First-principles data

crystal, functional, shortest C–Ru bond length between adsorbate and surface [Å], shortest H–Ru bond length between adsorbate and surface [Å], largest C-H bond length inside the adsorbate [Å], adsorbate C–C bond length [Å]
adsorbed C2H2 on Ru(10-15), rev-vdW-DF2, 2.10, 1.89, 1.19, 1.43